Simulation summary

MnFeGe (space group Pmmn), (010) surface plane, outermost layer MnFeGe, subsurface MnFeGe; r²SCAN; azimuthally averaged tensile surface stress: 1.2 N/m
hexagonal manganese antimonide, (0001) surface plane, outermost layer half a plane of Sb, subsurface Mn; r²SCAN; azimuthally averaged tensile surface stress: 0.7 N/m
IST (space group Immm), (001) surface plane, outermost layer Te, subsurface In; r2SCAN+rVV10; azimuthally averaged tensile surface stress: 0.7 N/m
hcp Zn (space group P63/mmc), (0001) surface, ending in Zn over Zn; r²SCAN; azimuthally averaged tensile surface stress: 0.3 N/m
TaNi3Pt4 (space group I4/mmm), (114) surface plane, outermost layer TaNi3Pt4, subsurface TaNi3Pt4; r²SCAN; azimuthally averaged tensile surface stress: 2.9 N/m
half-Heusler titanium nickel tin (space group F-43m), (100) surface plane, outermost layer half a plane of Ni, subsurface TiSn; r²SCAN; azimuthally averaged tensile surface stress: 1.6 N/m
nickel nitride (space group P6_322), (0001) surface plane, outermost layer half a plane of N, subsurface 3 Ni; r²SCAN; azimuthally averaged tensile surface stress: 2.6 N/m
Zr3Zn (space group Pm-3n), (100) surface plane, outermost layer half a plane of Zr, subsurface Zr2Zn; r²SCAN; azimuthally averaged tensile surface stress: 1.4 N/m
TmZnSn2 (space group P4/nmm), (100) surface, ending in TmZnSn2 over TmZnSn2; r²SCAN; azimuthally averaged tensile surface stress: 0.8 N/m
neodymium phosphide (space group Fm-3m), (110) surface plane, outermost layer half a plane of NdP, subsurface NdP; r²SCAN; azimuthally averaged tensile surface stress: 0.4 N/m
GdAuSn (space group P6_3mc), (10-10) surface plane, outermost layer half a plane of Gd, subsurface AuSn; r²SCAN; azimuthally averaged tensile surface stress: -0.1 N/m
Bi2Se (space group P-3m1), (01-12) surface plane, outermost layer Bi, subsurface Bi and Se; r2SCAN+rVV10; azimuthally averaged tensile surface stress: 0.4 N/m
UFeGa5 (space group P4/mmm), (112) surface plane, outermost layer 2 Ga, subsurface UFeGa; r²SCAN; azimuthally averaged tensile surface stress: 0.7 N/m
Pd2HfIn (space group Fm-3m), (100) surface plane, outermost layer half a plane of Pd, subsurface HfIn; r²SCAN; azimuthally averaged tensile surface stress: 2.4 N/m
GdNi3 (space group R-3m), (10-11) surface plane, outermost layer half a plane of Gd, subsurface Ni; r²SCAN; azimuthally averaged tensile surface stress: 2.6 N/m
cubic lanthanum titanium trioxide, (211) surface plane, outermost layer half a plane of O, subsurface LaTiO; r²SCAN; azimuthally averaged tensile surface stress: 1.3 N/m